DFT results

crystal, system, functional, remark, result
bare β-Si3N4(0001), "N atom (bonded to C and W) of intact adsorbed W(NtBu)2(NMe2)2, coverage 0.67 per nm²", PBEsol ΔSCF on r²SCAN+rVV10 geometries, "its lab check passed, but had no case like this; the surface is metastable, as it has a lower form; partly dissociated, with a bond stretched by over 18%; less sure, as electrons probably drifted into a level that the hole pulls down", "EB(N 1s) (adsorbate-free surface E_vac = 0, calibrated to one experimental line) 403.47 eV; N 1s chemical shift referenced to the substrate's own N 1s line 0.65 eV"
bare monoclinic HfO2(-111), "N atom (in C2H6N; bonded to 2 C, and to Hf of the surface) of the adsorbed product of the step SiH(NMe2)3 → SiH(NMe2)2* + NMe2*, coverage 0.76 per nm²", r²SCAN ΔSCF on r²SCAN+rVV10 geometries, "its lab check passed, but had no case like this; the product may have lower forms", "EB(N 1s) (adsorbate-free surface E_vac = 0, calibrated to one experimental line) 402.18 eV"